Computed values

amorphous InGaZnO4 of low density (5.53 g/cm³), In atom (neighbours O at 2.12, 2.16, 2.24 and 2.42 Å; nearest metal Zn at 3.14 Å; 2.63 Å from the defect) with the most spin in its sphere at an O vacancy holding one H (charge 0; as H on metal; the missing O was bonded to 1 In, 1 Ga and 1 Zn; nearest metals Ga at 1.7 Å, Zn at 2.2 Å, In at 2.6 Å, Zn at 3.1 Å and Zn at 3.5 Å); HSE06 on r2SCAN geometries (remark: a learned potential made the glass; this form is never the stable one in HSE06); s-channel spin population in the atom's projector augmented-wave sphere: 0.232 electrons; np↑ − np↓ within the atomic PAW sphere: 0.087 electrons; d-orbital spin population in the atom's PAW sphere: -0.002 electrons
amorphous In-Ga-Zn oxide (In:Ga:Zn = 1:1:2), Zn atom (neighbours O at 1.94, 2.01, 2.04 and 2.07 Å; nearest metal Zn at 2.89 Å; 5.28 Å from the defect) at an O vacancy (charge +1; the missing O was bonded to 2 Ga and 1 Zn; nearest metals Ga at 1.9 Å, Zn at 2.3 Å, Ga at 2.4 Å, Zn at 3.1 Å and Ga at 3.5 Å); LAK on r2SCAN geometries (remark: a learned potential made the glass; this form is never the stable one in HSE06); s-channel spin population in the atom's projector augmented-wave sphere: 0.006 electrons; np↑ − np↓ within the atomic PAW sphere: 0.004 electrons; d-orbital spin population in the atom's PAW sphere: 0.002 electrons